PBEsol run on MnCoZn4 (space group #123), uniaxially strained by -3% along [100], zero transverse strain finished: mean NN distance = 2.490 Å, shortest Mn–neighbor distance in the first coordination shell = 2.549 Å, longest Mn–neighbour distance in the first coordination sphere = 2.753 Å
r2SCAN run on BeAg2GeS4 (space group #82), [110]–[001] shear strain: +2.25% finished: mean NN distance = 2.236 Å, shortest S–neighbor distance in the first coordination shell = 2.108 Å, longest S–neighbour distance in the first coordination sphere = 2.578 Å